Calculated properties

crystal, space group, system, method, remark, result
IrSnTe, P21/c, -1.5% biaxial strain in the (001) plane, r²SCAN, doubtful: two programs disagree under PBEsol, energy relative to the unstrained cell 8.835 meV/atom
tetragonal perovskite PTO, -, +3% biaxial strain in the (110) plane, MACE-MPA-0 (machine-learned potential), doubtful: it relaxed to a cell whose proportions differ from the given one's by over 8%, "energy relative to the unstrained cell 13.01 meV/atom; mean in-plane stress, positive in tension 4.622 GPa"